With r2SCAN+rVV10, we obtain for a single Ru adatom on Cu(100) with Al in a quarter of its top layer (remark: the added element's arrangement is assumed) an energy change on exchange with a surface atom of -0.500 eV.